monoclinic Cd1 Cs4 Mg1 Si2 in #12 was studied in PET-MAD-S 1.6+D3(BJ) (machine-learned potential), where its bulk modulus equals 15 GPa.